Within a mean-field microkinetic model on RPBE//rev-vdW-DF2 (worse than guessing on published processes), thermal ALD W on W(110), pulse sequence WCl6 → NH3 → H2 (doses: 10 Pa for 2 s then 100 Pa for 10 s then 100 Pa for 10 s, with 5 s purges) (remark: this model missed its lab check; depends on steps whose barriers are unknown; saturation is unsure, as dense layers rebuild the surface; no growth of W, with solid WCl2 favoured; that may be false, as this functional puts deposition too far uphill) is found to have a net areal density of W atoms added per cycle at 100 °C of 0.00 atoms/nm².